Ag₂InF₅ in Cmcm was studied in PBEsol, where its effective mass of electrons equals 0.48 mₑ.
BeCd₃S₂Se₂ in R3m was studied in r2SCAN, where its effective mass of electrons equals 0.16 mₑ.